According to r2SCAN+rVV10, P42/mnm MgF2(100) on Fm-3m GeTe(100) has a work of separation (WoS) of 0.231 J m-2, a shortest film–substrate distance of 3.26 angstrom and an interfacial dipole energy of 0.317 eV.
According to r2SCAN+rVV10 with HSE06 band edges, the MgAl2C2(0001) (P-3m1)/Al4C3(0001) (R-3m) heterojunction has a VBO (film − the substrate) of 0.837 eV and a CBO (film − the substrate) of 1.22 eV.
According to r2SCAN+rVV10 with HSE06 band edges, Mo0.75W0.25S2 on MoSi2N4 (remark: this method failed a lab check: barrier for holes) has a VBO (bottom layer − the top layer) of 0.179 eV.
According to r2SCAN+rVV10, NbB(010) (Cmcm) on InBr(010) (Cmcm) has a shortest film–substrate distance of 2.80 angstrom and an interfacial dipole energy of 1.29 eV.
At the r2SCAN+rVV10 level, Fm-3m Pd(100) on Fm-3m K2PtCl6(100), fit 4 shows a shortest film–substrate distance of 2.47 angstrom and an interfacial dipole energy of 0.653 eV.
At the r2SCAN+rVV10 level, Ag(111) deposited on ZnTiO3(10−14) (ilmenite type) shows an interfacial spacing d of 1.78 angstrom.
According to r2SCAN+rVV10, Fm-3m CoSi2(110) on Pa-3 RuTe2(110) has a shortest film–substrate distance of 2.38 angstrom and an interfacial dipole energy of 0.547 eV.
At the r2SCAN+rVV10 level, InP(110) (F-43m) on KErTe2(10-11) (R-3m) shows a work of separation (WoS) of 0.362 J m-2, a shortest film–substrate distance of 2.81 angstrom and an interfacial dipole energy of 1.11 eV.
According to r2SCAN+rVV10 with HSE06 band edges, a film of RuAl(100) (Pm-3m) on ZnSiO3(110) (C2/c), coincidence cell 2 (remark: this method failed a lab check: a barrier's change between two metals on one substrate) has a barrier height ΦBn of 2.26 eV and a barrier height ΦBp of 3.29 eV.
At the r2SCAN meta-GGA level, Mn3Co4Ga (space group I4/mmm) shows a net magnetic moment μ of 1.52 μB per atom.
At the r2SCAN+rVV10 level, Fm-3m Au(111) on Cc Cu2SnS3(010) (remark: this method failed a lab check: work of separation) shows a work of separation (WoS) of 1.24 J m-2.
According to r2SCAN+rVV10, Ni3Si(100) (Pm-3m) on Tl(10-10) (P6_3/mmc) has a work of separation (WoS) of 2.53 J m-2, a shortest film–substrate distance of 2.50 angstrom and a contact potential difference of 1.51 eV.
At the r2SCAN+rVV10 level, Fm-3m Au(110) on Pnma Ca3AsN(100) shows a shortest film–substrate distance of 2.12 angstrom and an interfacial dipole energy of 3.14 eV.
According to r2SCAN+rVV10 with HSE06 band edges, the GaAs(110) (F-43m)/TlCl(110) (Pm-3m) heterojunction, coincidence cell 2 has a VBO (film − the substrate) of 2.06 eV and a CBO (film − the substrate) of 1.10 eV.
According to r2SCAN+rVV10, Im-3m Na(110) on P63/mmc Ti2GaN(10-10), fit 3 has a work of separation (WoS) of 0.761 J m-2, a shortest film–substrate distance of 2.69 angstrom and a contact potential difference of -1.02 eV.
At the r2SCAN+rVV10 with HSE06 band edges level, the AlSb(110) (F-43m)/BaZnOS(110) (Cmcm) heterojunction shows a VBO (film − the substrate) of 0.976 eV and a CBO (film − the substrate) of -0.847 eV.
According to r2SCAN+rVV10, LaTe(100) (Fm-3m) on Ni3P(110) (I-4) has a work of separation (WoS) of 1.90 J m-2, a shortest film–substrate distance of 2.49 angstrom and a contact potential difference of -1.92 eV.
At the r2SCAN+rVV10 level, bilayer Al2Te3 shows a normal traction–separation stiffness of 37.6 GPa/nm, an interlayer shear stiffness of 8.88 GPa/nm and a van der Waals gap (nucleus to nucleus) of 2.91 angstrom.
According to r2SCAN+rVV10 with HSE06 band edges, a film of AuZn(100) (Pm-3m) on CdS(110) (F-43m) (remark: this method failed a lab check: a barrier's change between two metals on one substrate) has a barrier height ΦBn of 0.326 eV and a barrier height ΦBp of 1.78 eV.
At the r2SCAN+rVV10 level, SrRuO3(010) (Pnma) on SiS2(010) (Ibam) (remark: this method failed a lab check: work of separation) shows a work of separation (WoS) of 0.831 J m-2.
According to r2SCAN+rVV10, Pd(111) deposited on In2O3(0001) (corundum structure) has an interfacial spacing d of 2.15 angstrom.
According to r2SCAN+rVV10 with HSE06 band edges, TiN(001) deposited on Zr-terminated SrZrO3(010) (orthorhombic perovskite type) has a barrier height ΦBn of 1.08 eV.
At the r2SCAN+rVV10 level, Li3NbO4(110) (I-43m) on KErS2(10-14) (R-3m), coincidence cell 2 shows a work of separation (WoS) of 0.746 J m-2, a shortest film–substrate distance of 2.27 angstrom and an interfacial dipole energy of -0.501 eV.
At the r2SCAN+rVV10 level, PaAs2(001) (P4/nmm) on Cu(100) (Fm-3m) shows a work of separation (WoS) of 2.14 J m-2, a shortest film–substrate distance of 2.29 angstrom and a contact potential difference of 0.0417 eV.